Calculated properties

zinc oxide (ZnO), N substituting for O adjacent to Cu substituting for Zn, charge +2, spin 1, about Cs symmetry, nucleus: Cu with 2 O at 1.85 Å and 1 N at 1.87 Å, part of the defect, 1.87 Å from the atom with the most spin
functional: PBEsol on HSE06 geometries
remark: transition-metal guests' couplings missed their lab check; the orbital term is left out, and may be large
dipolar ⁶³Cu hyperfine coupling A$_{dip}$ (A∥ = A$_{iso}$ + 2A_dip): -81.3 MHz

alpha-quartz silica, Cu interstitial adjacent to B substituting for Si, charge +1, spin 1/2, about C1 symmetry, nucleus: Cu with 3 O at 1.84 to 2.00 Å and 1 B at 2.53 Å, part of the defect and with the most spin
functional: DD-PBE0 on HSE06 geometries
remark: transition-metal guests' couplings missed their lab check; the orbital term is left out, and may be large
dipolar ⁶³Cu hyperfine coupling A$_{dip}$ (A∥ = A$_{iso}$ + 2A_dip): -289 MHz

silicon (Si), substitutional Cu, charge 0, spin 1/2, about Cs symmetry, nucleus: Cu with 4 Si at 2.28 to 2.37 Å, part of the defect, 2.37 Å from the atom with the most spin
functional: HSE06
remark: transition-metal guests' couplings missed their lab check; not the lowest state that a search found; not HSE06's ground state; may be spin-contaminated; sensitive to the k-mesh; rough, as it's sensitive to the k-mesh; the orbital term is left out, and may be large
dipolar ⁶³Cu hyperfine coupling A$_{dip}$ (A∥ = A$_{iso}$ + 2A_dip): -92.0 MHz

baddeleyite-type hafnia, Cu interstitial, charge +2, spin 1/2, about Ci symmetry, nucleus: Cu with 4 O at 1.90 to 1.91 Å and 2 Hf at 2.55 Å, part of the defect and with the most spin
functional: HSE06
remark: transition-metal guests' couplings missed their lab check; the orbital term is left out, and may be large
dipolar ⁶³Cu hyperfine coupling A$_{dip}$ (A∥ = A$_{iso}$ + 2A_dip): -258 MHz

α-aluminum oxide (R-3c), Cu substituting for Al, charge 0, spin 1, about C3 symmetry, nucleus: Cu with 6 O at 1.93 to 2.00 Å, part of the defect and with the most spin
functional: DD-PBE0 on HSE06 geometries
remark: transition-metal guests' couplings missed their lab check; the orbital term is left out, and may be large
dipolar ⁶³Cu hyperfine coupling A$_{dip}$ (A∥ = A$_{iso}$ + 2A_dip): -5.26 MHz